Calculated properties

CoNiH2 (P4/mmm) by r²SCAN -> net magnetization 0.00 μB per atom
RbIrSe2 (R-3m) by PBE -> net magnetization 0.00 μB per atom
Li4IrO5 (I4/m) by r²SCAN -> net magnetization 0.00 μB per atom
YSiF (Cmcm) by r²SCAN -> net magnetization 0.00 μB per atom
Cs6NaBiTe (P-6) by PBE -> net magnetization 0.00 μB per atom
Mn3CrO4 (P-42m) by r2SCAN+U -> net magnetization 0.12 μB per atom
LiClO4 (P-43m) by r²SCAN -> net magnetization 0.00 μB per atom
Au2TeS (Cm) by r2SCAN+D4 -> net magnetization 0.00 μB per atom